Computed values

We ran DFT-r2SCAN on CsCrSO6 in No. 149 (spins parallel) and found that its net moment is 0.1 μB/atom.
When Ge2TiTe4 in No. 12 is calculated with MS2 (remark: doubtful: the average over energy may be far from the value at the Fermi level itself, and can even change the other way), the density of states within about 0.2 eV of the Fermi level is 0.239 states/eV per atom.
We ran DFT-r2SCAN on Hf4CB in No. 109 and found that its density is 11.89 g/cm³, its mean distance to the nearest neighbour is 2.290 Å, its lattice constant a is 7.739 Å, its lattice constant c is 6.873 Å and its mean distance from the B site to its 6 nearest neighbours is 2.344 Å.
We ran TM on MnFeS2 in No. 115 (remark: doubtful) and found that its density of states within about 0.2 eV of the Fermi level is 0.422 states/eV per atom, its mean Fermi velocity is 1.042 10⁵ m/s, its spin polarisation near the Fermi level is 50.99 % and its largest spin moment on one atom is 2.971 μB.
When MnTiF6 in Fm-3m is calculated with LDA+U, the net moment is 0.6 μB/atom.
When Ca4AsS2Cl in No. 139 is calculated with OFR2, the hole mass (harmonic mean over directions) is 0.540 m_e.
When TaS in I41md is calculated with DFT-r2SCAN, the volume is 15 Å³/atom.
We ran PET-OMat-S (machine-learned potential) on Sr2Pd3Sb4 in No. 115 and found that its energy of formation is -0.7 eV/atom.
When Sr3NiPtO6 in No. 167 is calculated with EV93, the net moment is 0.2 μB/atom.
When Hg2Zn5S7 in No. 119 (-3% biaxial strain in the (001) plane) is calculated with DFT-PBEsol, the hole mass (harmonic mean over directions) is 0.311 m_e, the energy relative to the unstrained cell is 9.331 meV/atom and the mean in-plane stress, positive in tension is -2.456 GPa.
We ran DFT-HSE06 on ZrAu3S4 in No. 215 and found that its density of states within about 0.2 eV of the Fermi level is 0.713 states/eV per atom.
We ran DFT-PBEsol on CaWO3 in No. 14 and found that its volume is 12 Å³/atom.
When cubic perovskite BaTiO3 (-0.8% biaxial strain in the (001) plane) is calculated with DFT (LDA) (remark: doubtful), the hole mass (harmonic mean over directions) is 1.136 m_e.
When PbSnSe2 in P-1 is calculated with r²SCAN+rVV10, the volume is 28 Å³/atom.
When Be2F3I in No. 8 (+1.5% uniaxial strain along [010]) is calculated with r²SCAN+D3(BJ), the energy relative to the unstrained cell is 1.259 meV/atom and the uniaxial stress, positive in tension is 1.638 GPa.
We ran LAK on TiMnPd6 in P4/mmm and found that its net moment is 0.6 μB/atom.